formula & symmetry & case & theory & remark & result \\
\hline
3R-molybdenum disulfide & R3m & Mn interstitial & r2SCAN+rVV10 with HSE06 band edges & a lower state may be missing & zero-phonon line for hole capture in charge state +1 0.91 eV; relaxation energy for hole capture in charge state +1 0.06 eV; spectral width of the emission at T = 300 K (h⁺ capture, initial q = +1) 0.13 eV \\
ferroelectric lithium tantalate & R3c & Be atom occupying a Ta lattice site & r2SCAN with HSE06 band edges & a charge may not be stable & zero-phonon transition energy for electron capture by the q = +1 defect 3.48 eV \\